Within r2SCAN, TiCu2Si2 (space group I4/mmm) is found to have an energy of formation of -0.30 eV per atom.
LiTa2B6 (20-21) (space group P6/mmm) was studied in r2SCAN, where its surface energy equals 2.90 J/m².